Task: estimate the PBEsol result for Ba substituting for La in a sheet of LaFI2 (1 in 9).
Answer: E_vac − EF 6.5 eV

Q: What does rVV10 give for W₄ReS₉Te (No. 8)?
A: The E_f is -0.7 eV atom⁻¹.

Task: estimate the HSE06+D3 result for a two-dimensional (2D) nanosheet of CuTeSeCl (No. 14) (3 ML).
Answer: electron affinity (EA) 4.0 eV

Q: What does LDA give for a Mg₂Cr₂O₇(110) slab (No. 12) (14.8 Å thin film) (remark: doubtful: it includes the strain energy of another functional's geometry)?
A: The surface energy γ is 0.9 J m⁻².

Q: What does HSE06+D3(BJ) give for a two-dimensional (2D) nanosheet of Mg₂VBr₆ (No. 12) (2 ML)?
A: The electron affinity (EA) is 2.3 eV.

Experimentally, AlCu (body-centered orthorhombic) has a band gap of 0 eV (metallic, no gap).
Task: estimate the MS-PBEl result for AlCu (No. 11).
Answer: calculated bandgap energy 0.0 eV

Task: estimate the r²SCAN result for Ca₃LaNi₈ (No. 160).
Answer: atomic volume 15 A^3/atom

Q: What does PBEsol give for a WPd₃(100) slab (No. 59) (6.8 Å thin film)?
A: The calculated bandgap energy is 0.0 eV.

Task: estimate the PBEsol result for Ta₄NbW₅ (No. 123).
Answer: calculated bandgap energy 0.0 eV

Task: estimate the optPBE-vdW result for Pd₂NiGe₄ (No. 166) (remark: doubtful: it includes the strain energy of another functional's geometry).
Answer: E_f -0.2 eV atom⁻¹

Q: What does r²SCAN give for MnFe₅Ni₄ (No. 123)?
A: The density of states within about 0.4 eV of the Fermi energy is 0.578 states/eV per atom, the spin polarisation near the Fermi level is -53.82 % and the maximum atom-resolved spin moment is 3.523 Bohr magnetons.

Q: What does BEEF-vdW give for a neutral Sc-on-Sn antisite defect (Sc_{Sn}) in Sc₂SnAs (No. 166) (28-atom host supercell)?
A: The density of states within about 0.4 eV of the Fermi energy is 0.631 states/eV per atom.

Q: What does PBEsol give for Ce at the Tb position (Ce_{Tb}) in KTbS₂ (No. 166) (substitution level 1/7) (remark: doubtful)?
A: The total spin magnetic moment of the cell is 35 Bohr magnetons and the maximum atom-resolved spin moment is 5.825 Bohr magnetons.

Q: What does PET-OMat-S (machine-learned potential) give for Ag₂GeS₂Se (No. 36)?
A: The atomic volume is 24 A^3/atom.

Q: What does r2SCAN+SOC give for a La₃Cu(110) slab (No. 123) (5.1 Å thin film)?
A: The E_vac − EF is 2.8 eV.

Task: estimate the HSE06 result for SrCaGe₄O₁₀ (No. 1) (remark: doubtful: it includes the strain energy of another functional's geometry).
Answer: excess enthalpy over a mechanical mixture of P-1 CaGe₂O₅ and P-1 SrGe₂O₅ 0.560 meV/atom

Task: estimate the MACE-MPA-0 (machine-learned potential) result for Co₂AgCu (No. 139).
Answer: K0 146 GPa

Q: What does mBEEF give for Li at the Ag position (Li_{Ag}) (site 4 of 4) in Sr₂Ag₅Al₃ (No. 21) (substitution level 1/15) (remark: doubtful: it includes the strain energy of another functional's geometry)?
A: The ΔE_sub is 0.0 eV.

Q: What does optB88-vdW give for Ta₂MoZn (No. 123)?
A: The density of states within about 0.4 eV of the Fermi energy is 0.504 states/eV per atom.

Task: estimate the r²SCAN result for Zr₂Pd₂Ag₂InAl (No. 115).
Answer: unit cell dimension a 4.620 Å and c-axis length 6.688 Å

Q: What does r2SCAN+SOC give for Li at the Pd position (Li_{Pd}) in Ti₆PdAu (No. 200) (substitution level 1/4)?
A: The density of states within about 0.4 eV of the Fermi energy is 1.146 states/eV per atom.

When KNa2Sb (Fm-3m) is measured, the electron affinity is 1 eV.
Task: estimate the r²SCAN result for a KNa₂Sb(110) slab (No. 225) (8.2 Å thin film).
Answer: electron affinity (EA) 2.8 eV

Q: What does PET-OMat-S (machine-learned potential) give for a neutral Br-on-I antisite defect (Br_{I}) in In₂SnBr₂I₂ (No. 2) (35-atom simulation cell, with respect to the elemental phases)?
A: The E_f is -0.4 eV.

Task: estimate the rMS-RPBEl result for a neutral Pd vacancy (next to 2 In, 8 Pd and 2 Ti) in TiPd6In (P4/mmm) (32-atom cell, from the pure elements) (remark: doubtful: it includes the strain energy of another functional's geometry).
Answer: E_f 1.8 eV

Q: What does GAM give for a neutral Sn-site vacancy (V_{Sn}) (site 3 of 3) in Sn₅HgSe₆ (No. 12) (36-atom simulation cell, with respect to the elemental phases) (remark: doubtful: it includes the strain energy of another functional's geometry)?
A: The E_f is 0.2 eV.

Task: estimate the rVV10 result for Ge₁₄Sb₂Se₁₉ (No. 146) (dopants far apart).
Answer: density of states within about 0.4 eV of the Fermi energy 0.407 states/eV per atom

Task: estimate the PBEsol result for a (001) slab of YRuSn₂ (roughly 11 angstroms thick, using the ordered phase's crystallographic axes, outermost tin atoms replaced by lead).
Answer: E_vac − EF 3.9 eV

Task: estimate the HSE06+D3(BJ) result for a neutral S-on-Ga antisite defect (S_{Ga}) in Mg₂Ga₂S₅ (No. 164) (36-atom simulation cell, with respect to the elemental phases) (remark: doubtful: it includes the strain energy of another functional's geometry).
Answer: E_f 4.1 eV

Task: estimate the PBEsol+D3(BJ) result for Cl at the S position (Cl_{S}) in Cs₂SeS₂ (No. 36) (substitution level 1/12) (remark: doubtful).
Answer: calculated maximum bandgap in the neighbourhood of the Fermi energy 0.859 eV

Q: What does v2-sregTM give for Pd3CuGa2 (P4/mmm)?
A: The density of states within about 0.2 eV of the Fermi energy is 0.406 states/eV per atom.

Task: estimate the BEEF-vdW result for In substituting for Sr in SrCuO2 (Cmcm) (1 in 8) (remark: doubtful: it includes the strain energy of another functional's geometry).
Answer: ΔE_sub 4.0 eV

Task: estimate the r2SCAN+D3(BJ) result for a two-dimensional (2D) nanosheet of Hf₃PtSe₈ (No. 12) (2 ML).
Answer: VBM depth below vacuum 5.6 eV